First-principles data

Rb3Ru2O6 (R3)
functional: r2SCAN
electrons per atom (filled shells, Rb 4p): 5.9
band centre from the valence band top (filled shells, Rb 4p): -10.84 eV
electrons per atom (filled shells, Ru 4d): 5.8
band centre from the valence band top (filled shells, Ru 4d): -3.98 eV
electrons per atom (filled shells, O 2p): 4.9
band centre from the valence band top (filled shells, O 2p): -3.59 eV